Simulation summary

wurtzite ZnS, initial structure: wurtzite by DFT-r2SCAN (remark: doubtful: it includes the strain energy of another functional's geometry) -> ΔE relative to P63mc 1.66 meV/atom
Fe (Fm3̄m) by DFT-PBEsol (remark: doubtful) -> bulk elastic modulus 316 GPa [experiment: Fe (Im-3m): bulk modulus 160 GPa (approximate)]
In₂AlGaO₆ (R3), -2% (0001) biaxial strain by PBE0@PBE -> computed minimum vertical band gap 4.423 eV
Ti₂IrCo₅ (Amm2) by MACE-MPA-0 (machine-learned potential) -> G_VRH 71.76 GPa, isotropic Young's modulus in the Voigt–Reuss–Hill (VRH) scheme 190.9 GPa, Poisson's ratio (Voigt–Reuss–Hill average) 0.330, aggregate compressional wave velocity V_P 5.361 km/s, polycrystalline transverse sound velocity 2.700 km/s, Debye temperature from elastic constants 390.6 K